DFT results

PBEsol on r2SCAN+rVV10 geometries predicts that a t-ZrO2 (100) slab in vacuum (P42/nmc, 8 cation layers) (indexing cell: 3.6 × 3.6 × 5.2 Å, surface substitution: O → 2 F, count on each face: 3 per 37 Å² cell) (remark: not checked against measurements; it may have no barrier to the lower form; only metastable) has a surface energy γ (mean of both faces, relative to the crystal and free HF and H2O at 0 K) of -0.75 J m-2, a relative energy (references: monoclinic P21/c bulk, free HF and free H2O, 0 K) of -141.4 meV per cation and an absolute electrostatic potential energy difference between the vacuum regions on either side of the slab of 0.11 eV.
r2SCAN on r2SCAN+rVV10 geometries predicts that a free-standing Hf0.5Zr0.5O2 slab (parent phase: monoclinic P21/c, orientation: (111), cation layers: 10) (Hf planes alternating with Zr planes, no capping or adsorbates) (remark: not checked against measurements) has a surface energy γ (mean of both faces) of 1.41 J m-2, a total energy relative to the bulk m-phase (P21/c) of 215.3 meV per cation and an absolute electrostatic potential energy difference between the vacuum regions on either side of the slab of 0.05 eV.
r2SCAN+rVV10 gives an unsupported (111) nanosheet comprising 5 cationic layers of orthorhombic Pbcn-HfO2 (Miller indices referred to a 4.9 × 5.7 × 5.2 Å cell, under +3% biaxial strain, clean surfaces) (remark: not checked against measurements) a surface energy γ (mean of both faces, relative to the equally strained crystal) of 1.67 J m-2, an energy above the unstrained bulk P21/c phase of 723.2 meV per cation, an energy of the equally strained parent crystal relative to the unstrained bulk monoclinic (P21/c) phase of 190.2 meV per cation and an absolute electrostatic potential energy difference between the vacuum regions on either side of the slab of 0.00 eV.